Calculated properties

Calculations on HfTiO4 (C2/m, no. 12) (+6.75% shear deformation between [010] and [001]) with PET-MAD-S 1.6 (machine-learned potential) yield an energy relative to the unstrained structure of 7.956 meV per atom and a τ_shear of 3.034 GPa.
Calculations on Li2Pt7Pd7 (C2, no. 5) (biaxially strained by +1.5% in the (001) plane, cell otherwise fixed) with PET-OMat-S (machine-learned potential) yield an energy relative to the unstrained structure of 7.832 meV per atom and an avg. in-plane stress (+ = tension) of 5.384 GPa.
With SevenNet-0 (machine-learned potential), we obtain for Ni3Sn2Bi2 (Cm, no. 8) ([100] axis strained by +2%, remaining dimensions unchanged) an energy relative to the unstrained structure of 2.489 meV per atom and a σ (uniaxial, tension positive) of 1.918 GPa.
Calculations on ZrSi2O6 (C222, no. 21) (biaxially strained by +3.6% in the (001) plane) with r2SCAN yield an energy relative to the unstrained structure of 13.67 meV per atom and an avg. in-plane stress (+ = tension) of 3.683 GPa.
Calculations on HfWCSi (R3m, no. 160) (biaxially strained by +0.8% in the (0001) plane) with PET-MAD-S 1.6 (machine-learned potential) yield an energy relative to the unstrained structure of 1.693 meV per atom and an avg. in-plane stress (+ = tension) of 2.405 GPa.
Calculations on NbN (I41md, no. 109) (biaxially strained by -0.75% in the (001) plane) with PBE yield an energy relative to the unstrained structure of 3.149 meV per atom and an avg. in-plane stress (+ = tension) of -5.932 GPa.
Calculations on InN (+1.2% shear deformation between [0001] and [1-100]) with PBEsol yield an energy relative to the unstrained structure of 0.321 meV per atom and a τ_shear of 0.568 GPa.
Calculations on Mo2SeS3 (P3m1, no. 156) (biaxially strained by +0.8% in the (0001) plane) with LDA (remark: doubtful: it includes the strain energy of another functional's geometry) yield an energy relative to the unstrained structure of 7.573 meV per atom.